Calculated properties

Sn-doped GaN (P63mc, 2.78% of Ga sites substituted, 1.2×10²¹ cm⁻³), periodic array of neutral dopants, at the undoped r2SCAN lattice, no spin-orbit coupling
functional: HSE06 on r2SCAN geometries
remark: not checked against measurements
impurity scattering potential for electrons (rms matrix element times cell volume) at q = 0.61 Å⁻¹ and 1.21 eV from the conduction band edge: 170 eV Å³

0.463 at.% As-substituted Si (Fd-3m, impurity density 2.3×10²⁰ cm⁻³), periodic array of neutral dopants, at the undoped r2SCAN lattice, no spin-orbit coupling
functional: TASK on r2SCAN geometries
remark: not checked against measurements
impurity scattering potential for electrons (rms matrix element times cell volume) at q = 0.39 Å⁻¹ and 0.00 eV from the conduction band edge: 58 eV Å³

ZnO (P63mc) with Se on 2.78% of the O sites (1.2×10²¹ cm⁻³), periodic array of neutral dopants, at the undoped r2SCAN lattice, no spin-orbit coupling
functional: r²SCAN
remark: not checked against measurements
impurity scattering potential for electrons (rms matrix element times cell volume) at q = 0.60 Å⁻¹ and 1.05 eV from the conduction band edge: 39 eV Å³

F-43m InAs with [Si_In] = 1.1×10²¹ cm⁻³ (6.25% of In sites), periodic array of neutral dopants, at the undoped r2SCAN+rVV10 lattice, no spin-orbit coupling
functional: LAK on r2SCAN geometries
remark: not checked against measurements
impurity scattering potential for electrons (rms matrix element times cell volume) at q = 1.03 Å⁻¹ and 1.19 eV from the conduction band edge: 60 eV Å³

β-Ga2O3 (C2/m) with Sc on 4.17% of the Ga sites (1.6×10²¹ cm⁻³), periodic array of neutral dopants, site beside 6 O, at the undoped r2SCAN lattice, site symmetry m, no spin-orbit coupling
functional: LAK on r2SCAN geometries
remark: not checked against measurements
impurity scattering potential for electrons (rms matrix element times cell volume) at q = 0.67 Å⁻¹ and 1.21 eV from the conduction band edge: 43 eV Å³

Sb-doped SiGe (F-43m, 3.7×10²⁰ cm⁻³, 1.56% of Ge sites substituted), ordered alloy, periodic array of neutral dopants, at the undoped r2SCAN lattice, no spin-orbit coupling
functional: LAK on r2SCAN geometries
remark: not checked against measurements
impurity scattering potential for electrons (rms matrix element times cell volume) at q = 0.57 Å⁻¹ and 0.04 eV from the conduction band edge: 6 eV Å³

Si-doped GaAs (F-43m, 3.4×10²⁰ cm⁻³, 1.56% of Ga sites substituted), periodic array of neutral dopants, at the undoped r2SCAN lattice, no spin-orbit coupling
functional: LAK on r2SCAN geometries
remark: not checked against measurements
impurity scattering potential for electrons (rms matrix element times cell volume) at q = 0.96 Å⁻¹ and 0.43 eV from the conduction band edge: 120 eV Å³

4H-SiC (P63mc) with As on 2.78% of the Si sites (1.3×10²¹ cm⁻³), periodic array of neutral dopants, site beside 4 C (quasi-cubic), at the undoped r2SCAN lattice, site symmetry 3m, no spin-orbit coupling
functional: LAK on r2SCAN geometries
remark: not checked against measurements; another form is close in energy, and other methods may prefer it
impurity scattering potential for electrons (rms matrix element times cell volume) at q = 0.79 Å⁻¹ and 0.40 eV from the conduction band edge: 22 eV Å³

0.781 at.% C-substituted Si (Fd-3m, impurity density 3.9×10²⁰ cm⁻³), periodic array of neutral dopants, at the undoped r2SCAN lattice, no spin-orbit coupling
functional: r²SCAN
remark: not checked against measurements
impurity scattering potential for electrons (rms matrix element times cell volume) at q = 0.58 Å⁻¹ and 0.04 eV from the conduction band edge: 33 eV Å³

GaN (P63mc) with Sn on 6.25% of the Ga sites (2.7×10²¹ cm⁻³), periodic array of neutral dopants, at the undoped r2SCAN lattice, no spin-orbit coupling
functional: TASK on r2SCAN geometries
remark: not checked against measurements
impurity scattering potential for electrons (rms matrix element times cell volume) at q = 0.61 Å⁻¹ and 1.21 eV from the conduction band edge: 130 eV Å³

β-Ga2O3 (C2/m) with 4.17% B occupancy of the Ga sublattice (N_B = 1.6×10²¹ cm⁻³), periodic array of neutral dopants, site beside 4 O, at the undoped r2SCAN lattice, site symmetry m, no spin-orbit coupling
functional: LAK on r2SCAN geometries
remark: not checked against measurements; another form is close in energy, and other methods may prefer it
impurity scattering potential for electrons (rms matrix element times cell volume) at q = 0.67 Å⁻¹ and 1.21 eV from the conduction band edge: 64 eV Å³

In2O3:Ga (Ia-3, [Ga] = 9.5×10²⁰ cm⁻³, 3.12% of In sites), periodic array of neutral dopants, site beside 6 O, at the undoped r2SCAN lattice, site symmetry -3, no spin-orbit coupling
functional: HSE06 on r2SCAN geometries
remark: not checked against measurements; another form is close in energy, and other methods may prefer it
impurity scattering potential for electrons (rms matrix element times cell volume) at q = 0.62 Å⁻¹ and 1.21 eV from the conduction band edge: 3 eV Å³

InGaZnO4:Al (R3m, 11.1% substitution on the In site, [Al] = 1.4×10²¹ cm⁻³), crystal with Ga and Zn in separate layers, periodic array of neutral dopants, at the undoped r2SCAN lattice, no spin-orbit coupling
functional: HSE06 on r2SCAN geometries
remark: not checked against measurements
impurity scattering potential for electrons (rms matrix element times cell volume) at q = 0.73 Å⁻¹ and 1.51 eV from the conduction band edge: 51 eV Å³

Y-doped ZnO (P63mc, 6.25% of Zn sites substituted, 2.6×10²¹ cm⁻³), periodic array of neutral dopants, at the undoped r2SCAN lattice, no spin-orbit coupling
functional: r²SCAN
remark: not checked against measurements
impurity scattering potential for electrons (rms matrix element times cell volume) at q = 0.60 Å⁻¹ and 1.05 eV from the conduction band edge: 28 eV Å³

4H polytype of SiC (P6₃mc) in which nitrogen occupies 1.56% of the carbon sites (7.6×10²⁰ dopants per cm³), periodic array of neutral dopants, site beside 4 Si (quasi-cubic), at the undoped r2SCAN lattice, site symmetry 3m, no spin-orbit coupling
functional: LAK on r2SCAN geometries
remark: not checked against measurements; another form is close in energy, and other methods may prefer it
impurity scattering potential for electrons (rms matrix element times cell volume) at q = 1.18 Å⁻¹ and 0.00 eV from the conduction band edge: 110 eV Å³

Mg-doped ZnO (P63mc, 2.78% of Zn sites substituted, 1.2×10²¹ cm⁻³), periodic array of neutral dopants, at the undoped r2SCAN lattice, no spin-orbit coupling
functional: r²SCAN
remark: not checked against measurements
impurity scattering potential for electrons (rms matrix element times cell volume) at q = 0.60 Å⁻¹ and 1.05 eV from the conduction band edge: 24 eV Å³